Simulation summary

reconstructed OH-terminated amorphous InGaZnO₄ after addition of HCl at 1.7 per nm², recoil ejection of Cl from the surface, PKA: outermost Cl with 1 Cl–Ga bond to the surface, E_PKA = 5.369 eV, direction: outward normal, cell: 1.16 nm², temperature: 0 K, one trajectory
functional: r2SCAN molecular dynamics
remark: a learned potential made the glass
normal translational energy En of Cl at time 10.3 fs: 4.57 eV
normal translational energy En of Cl at time 20.8 fs: 3.44 eV
normal translational energy En of Cl at time 32.8 fs: 2.47 eV
normal translational energy En of Cl at time 47.8 fs: 1.68 eV
normal translational energy En of Cl at time 65.8 fs: 1.20 eV
normal translational energy En of Cl at time 86.8 fs: 0.92 eV